Calculated properties

formula & case & theory & W-O distance [Å] & shortest W-C distance [Å] \\
\hline
gaseous W(O)Et4⁺ & doublet, rearranged, cation of: tetraethyloxotungsten & ωB97X-D3(BJ) & 1.662 & 2.096 \\